Calculated properties

formula  case  functional  remark  Xe 3d5/2 core-level binding energy (CLBE, from the surface's pre-adsorption vacuum level, aligned to one measured peak) [eV]
Si0.5Ge0.5(100)-(2×1), with one Cl on each dimer atom  Xe atom (no bond to the surface) of reacted XeF2 (split into Xe (with no bond to the surface), F (on Ge and Si) and F (on Si)), coverage 0.82 per nm²  PBEsol ΔSCF on r2SCAN+rVV10 geometries  its lab check passed, but had no case like this; one random arrangement of the alloy; other products may be lower  675.33